According to vdW-DF, rhombohedral Sc₂CS (R3m) (+2% equibiaxial strain in (0001), other strain components zero) has a calculated smallest direct gap of 0.805 eV.